Simulation summary

Formula & Method & Remark & Reaction energy (each species adsorbed separately) [eV] \\
\hline
Al(CH$_3$CH(CH$_2$)CH$_3$)2Br* → Al(CH$_3$CH(CH$_2$)CH$_3$)Br* + CH$_3$CH(CH$_2$)CH$_3$* on the Al/Sc-terminated Al$_3$Sc(111) surface & rev-vdW-DF2 & this method puts whole depositions too far uphill & -0.05 \\